First-principles data

tetragonal Cs2F4Sr (I4/mmm, No. 139), -0.5% biaxial strain in the (001) plane by HSE06 (remark: without LO-TO splitting) → highest Γ-point phonon frequency 358 cm-1
tetragonal Pd5Ti3 (P4/mmm, No. 123), +1.6% biaxial strain in the (110) plane by r2SCAN (remark: without LO-TO splitting) → highest Γ-point phonon frequency 252 cm-1
Hg3SSe2 (P3m1), at 8 GPa by PET-OMat-S (machine-learned potential) (remark: without LO-TO splitting) → highest Γ-point phonon frequency 305 cm-1
NaAgTe (F-43m) by PBEsol (remark: without LO-TO splitting) → highest Γ-point phonon frequency 187 cm-1
cubic germanium diphosphide (GeP2) (Pa-3, No. 205), at 16 GPa by PBEsol (remark: without LO-TO splitting) → highest Γ-point phonon frequency 515 cm-1
monoclinic HgN2 (C2/m, No. 12) by PBEsol (remark: without LO-TO splitting) → highest Γ-point phonon frequency 2420 cm-1
rhombohedral AlCuO6Sn2 (R3, No. 146) by HSE06 (remark: without LO-TO splitting) → highest Γ-point phonon frequency 699 cm-1
Nb3Pt2 (I4/mmm) by PET-OMat-S (machine-learned potential) (remark: without LO-TO splitting) → highest Γ-point phonon frequency 229 cm-1
monoclinic MgPd10Zn (C2/m, No. 12) by PBEsol (remark: without LO-TO splitting) → highest Γ-point phonon frequency 273 cm-1
orthorhombic Br2F2KRb (Cmcm, No. 63), +3% biaxial strain in the (100) plane by PBEsol (remark: without LO-TO splitting) → highest Γ-point phonon frequency 278 cm-1
rhombohedral trititanium tetranitride (Ti3N4) (R-3m, No. 166) by PBEsol (remark: without LO-TO splitting) → highest Γ-point phonon frequency 709 cm-1
tetragonal CoNi2 (I4/mmm, No. 139), -1% biaxial strain in the (001) plane by r2SCAN (remark: without LO-TO splitting) → highest Γ-point phonon frequency 290 cm-1
GaCl (C2/m) by MACE-MPA-0+D3(BJ) (machine-learned potential) (remark: doubtful: it relaxed to a cell whose proportions differ from the given one's by over 8%; without LO-TO splitting) → highest Γ-point phonon frequency 327 cm-1
RbAlPH (P63mc), +3% biaxial strain in the (0001) plane by PET-OMAD-S (machine-learned potential) (remark: without LO-TO splitting) → highest Γ-point phonon frequency 1640 cm-1
monoclinic K2S4SnTh (P2/m, No. 10) by r2SCAN (remark: without LO-TO splitting) → highest Γ-point phonon frequency 289 cm-1
cubic cesium hexaiodohafnate (Cs2HfI6) (Fm-3m, No. 225) by HSE06 (remark: without LO-TO splitting) → highest Γ-point phonon frequency 151 cm-1